At the mBJ level, ordered Sn0.75Ge0.25O2 (space group #47) (under biaxial strain of -1% in the (010) plane) shows a CBM effective mass of 0.27 mₑ.

According to PBEsol, NiPtRhOs (space group #47) (under biaxial strain of +3.6% in the (010) plane) has a volume per atom of 13.8 Å³/atom.